DFT results

| Compound | Space group | Method | Modulus of rigidity (Hill average) [GPa] | Polycrystalline Young's modulus (Hill) [GPa] | Elastic modulus C11 [GPa] | Elastic modulus C12 [GPa] | Elastic modulus C13 [GPa] | Elastic modulus C33 [GPa] |
|---|---|---|---|---|---|---|---|---|
| CuPt-ordered Ga2PAs | R3m | PET-OMat-S+D3(BJ) (machine-learned potential) | 44.12 | 110.5 | 141.4 | 46.22 | 36.05 | 151.3 |